We ran AM05 on Zr₂Cu₃Al in Fmmm, no. 69 (remark: doubtful: it includes the strain energy of another functional's geometry) and found that its formation energy per atom is -0.24 eV/atom.
When MnAg₈ in I4/mmm, no. 139 is calculated with BEEF-vdW (remark: doubtful: it includes the strain energy of another functional's geometry), the formation energy per atom is 0.13 eV/atom.
When Hf2TiTe9 in P-1 is calculated with r2SCAN+D3(BJ), the formation energy per atom is -0.68 eV/atom.
We ran SOGGA on Au₅Ag₂In₃ in C2/c, no. 15 (remark: doubtful: it includes the strain energy of another functional's geometry) and found that its formation energy per atom is -0.09 eV/atom.
When Ga8Al3 in C2/m is calculated with DFT-HSE06 (remark: doubtful: it includes the strain energy of another functional's geometry), the formation energy per atom is 0.07 eV/atom.
When Co₅Ag₃ in P3m1, no. 156 is calculated with DFT-r2SCAN, the formation energy per atom is 0.28 eV/atom.
When BaSr₃Zn₂ in C2/m, no. 12 is calculated with r2SCAN+D3(BJ)-ATM, the formation energy per atom is -0.11 eV/atom.
We ran DFT-PBEsol on LiBa₂Sr₂Bi₃O₁₂ in Fmmm, no. 69 and found that its formation energy per atom is -1.87 eV/atom.
When Y₃Sc₄N₇ in I4mm, no. 107 is calculated with DFT-PBEsol, the formation energy per atom is -1.90 eV/atom.
When PbSnSTe in Pmm2, no. 25 is calculated with SG4, the formation energy per atom is -0.36 eV/atom.
We ran vdW-DF2 on an isolated sheet of Nb₂WMo₂S₁₀ in Cm, no. 8 (thickness 1 layer) (remark: doubtful: it includes the strain energy of another functional's geometry) and found that its formation energy per atom is -0.96 eV/atom.
We ran r2SCAN+D3(BJ) on KGeF₂Cl in P2₁/m, no. 11 and found that its formation energy per atom is -2.27 eV/atom.
We ran RPA@r2SCAN on Na₃LiB₄C₄ in P6̄m2, no. 187 and found that its formation energy per atom is -0.19 eV/atom.
When a sheet of HfSe2 in R-3m (1 layer) is calculated with SCAN+rVV10, the formation energy per atom is -1.41 eV/atom.
When Ti5CrSi2 in P-4m2 is calculated with MS1 (remark: doubtful: it includes the strain energy of another functional's geometry), the formation energy per atom is -0.28 eV/atom.
We ran DFT-PBEsol on AgAuTe in C2/m, no. 12 and found that its formation energy per atom is -0.02 eV/atom.
When AuCu₄Ag₂In₂ in C2/m, no. 12 is calculated with DFT-r2SCAN, the formation energy per atom is 0.00 eV/atom.
We ran PBEsol+D3 on Ba₂Ga₂Al₂Se₇S in Cm, no. 8 (remark: doubtful: it includes the strain energy of another functional's geometry) and found that its formation energy per atom is -1.20 eV/atom.
When Al₃BAs₃P in Cm, no. 8 is calculated with DFT-r2SCAN, the formation energy per atom is -0.42 eV/atom.
When TaRu3Ge2 in P4/mmm is calculated with DFT-PBEsol, the formation energy per atom is -0.31 eV/atom.
When In₂SSe₂ in C2/m, no. 12 is calculated with TM (remark: doubtful: it includes the strain energy of another functional's geometry), the formation energy per atom is -0.54 eV/atom.
We ran r2SCAN+rVV10 on MgIn₂ZnSn₂ in Ibam, no. 72 and found that its formation energy per atom is 0.01 eV/atom.
We ran MS-PBEl on AgTaSeS₂ in Cmcm, no. 63 (remark: doubtful: it includes the strain energy of another functional's geometry) and found that its formation energy per atom is -0.52 eV/atom.
We ran MS1 on ZrTi₃Se₈ in P2/m, no. 10 (remark: doubtful: it includes the strain energy of another functional's geometry) and found that its formation energy per atom is -1.22 eV/atom.